Computed values

## monoclinic ZrSSe in C2/m, +1.5% [010] uniaxial strain
optB88-vdW results
lowest optical phonon at the zone centre (negative if imaginary): 59.47 cm⁻¹